Q: What does r²SCAN give for Mg4Zn7O11 in Cc?
A: The formation energy per atom is -2.09 eV atom⁻¹.